Computed values

With HSE06+D3, we obtain for C7H8N4Te in P21 a shortest H nearest-neighbour distance of 1.025 Å and a d_max from H to its first coordination shell of 1.091 Å.
Calculations on C26H16O2 in P21/c with HSE06+D3 yield a shortest H nearest-neighbour distance of 1.077 Å and a d_max from H to its first coordination shell of 1.084 Å.